Simulation summary

Ba2ZrHfO6 (P4/mmm) by PBEsol → average electron effective mass 0.48 m_e
Li2ScAsS4 (C2/m) by PBEsol → average electron effective mass 0.88 m_e
NaIO2F2 (Cmcm) by vdW-DF2 (remark: doubtful) → average electron effective mass 1.76 m_e
YScGaN3 (P3m1) by PW91 → average electron effective mass 0.38 m_e
Sc3AlN4 (C2/m) by LDA (remark: doubtful: the gap is so narrow that the bands may be inverted) → average electron effective mass 0.27 m_e
YSc2InN4 (R-3m), [0001] axis strained uniaxially by -1.2% by r2SCAN → average electron effective mass 0.42 m_e
β-GaSe by PBE+D3(BJ) → average electron effective mass 0.11 m_e; vs measured: electron mass = 0.5 m_e (hexagonal, in the basal plane)
Sb2Se3 (Pnma), [010] axis strained uniaxially by +2% by LDA (remark: doubtful) → average electron effective mass 0.26 m_e; vs measured: unstrained Sb2Se3 (Pnma): electron mass = 2.2 m_e